Simulation summary

- Ba4BiPO [I4mm]: r²SCAN and r²SCAN+rVV10 (remark: signs depend on the cell's orientation) electrons' part of the Pockels coefficient (r33) -2.62 pm/V, electrons' part of the Pockels coefficient (r51) 0.92 pm/V, electrons' part of the Pockels coefficient (r13) 0.87 pm/V
- Bi3InS6 [R3m]: r²SCAN and r²SCAN+rVV10 (remark: signs depend on the cell's orientation) electrons' part of the Pockels coefficient (r33) -0.46 pm/V, electrons' part of the Pockels coefficient (r51) -0.34 pm/V, electrons' part of the Pockels coefficient (r22) 0.33 pm/V, electrons' part of the Pockels coefficient (r13) -0.21 pm/V
- Ba3B2N4 [P212121]: r²SCAN (remark: signs depend on the cell's orientation) electrons' part of the Pockels coefficient (r52) -0.01 pm/V, electrons' part of the Pockels coefficient (r63) -0.01 pm/V, electrons' part of the Pockels coefficient (r41) -0.01 pm/V
- HfAuIn [F-43m]: r²SCAN (remark: signs depend on the cell's orientation) electrons' part of the Pockels coefficient (r41) 2.40 pm/V